Simulation summary

Task: estimate the RPBE//r2SCAN+rVV10 result for the etch step *Hf + *OH + HCl(g) + H2O(g) → *Hf-Cl + H2O(g) + H2O(g) (HCl turning OH into H2O, with H2O as the proton's relay) on OH-covered m-HfO$_2$(001) with 7.6 nm⁻² bridge-bonded OH (1.06 nm² cell) (remark: not checked against measurements; a better way to the gas may need less).
Answer: desorption energy of both gaseous products 0.63 eV